First-principles data

At the r²SCAN+rVV10 level, a zero-bias MIM junction of FE Hf₀.₅Zr₀.₅O₂(111) (Pca2_1) with Ru(0001) on both sides (6 cation planes thick, ordered alloy, hcp Ru strained to fit the film, abrupt single-domain model, polarization counted from cubic fluorite, with 1 O added for each outermost cation at its top interface, polarized toward the top interface, at the interface that the polarization points toward) (remark: not checked against measurements) shows an areal density of O(film)–Ru(electrode) contacts of 26.5 per nm², a d_min(O_film–Ru_electrode) of 1.99 Å, an average O–Ru contact length (O in the film, Ru in the electrode) of 2.06 Å, an areal density of Zr(film)–Ru(electrode) contacts of 4.4 per nm², a d_min(Zr_film–Ru_electrode) of 3.52 Å and an average Zr–Ru contact length (Zr in the film, Ru in the electrode) of 3.57 Å.
According to r²SCAN+rVV10, a (001)-oriented SrRuO₃/P4mm-PbTiO₃/SrRuO₃ heterostructure with RuO₂-terminated electrodes under short-circuit boundary conditions (17 cation planes thick, ending in PbO, at -1% biaxial strain, cubic perovskite SrRuO3 strained to fit the film, abrupt single-domain model, at the interface that the polarization points away from) (remark: not checked against measurements) has an areal density of O(film)–Ru(electrode) contacts of 6.8 per nm², a d_min(O_film–Ru_electrode) of 1.93 Å and an average O–Ru contact length (O in the film, Ru in the electrode) of 1.93 Å.